DFT results

compound & symmetry & method & K$_{0}$ [GPa] \\
\hline
orthorhombic ordered Cd$_{0.2}$Zn$_{0.8}$S$_{0.2}$Te$_{0.8}$ & Imm2 & DFT (PBE) & 45 \\
W6Mo & C2/m & DFT (PBEsol) & 318 \\